At the PET-OMat-S (machine-learned potential) level, Ag (space group Cmcm, No. 63) shows an energy relative to the fcc structure of 93.38 meV/atom.